First-principles data

## monoclinic scandium cobalt silicide (Sc2CoSi2) [C2/m]
r²SCAN results
net spin moment: 0.09 μB per atom

## orthorhombic La-Ag compound LaAg [Cmcm]
r²SCAN results
ρ × λ (worst axis): 18.0 ×10⁻¹⁶ Ω m²
current spin polarisation P: -10 %

## tetragonal Sc-Ru-In compound ScRuIn5 [P4/mmm]
r²SCAN results
L*: 77
a* (CIELAB colour): 2
CIELAB yellow-blue coordinate b*: -3
CIELAB chroma C*: 4

## Rb2Np3ZrO12 [R-3m]
r²SCAN results
average volume per atom: 18.1 Å^3/atom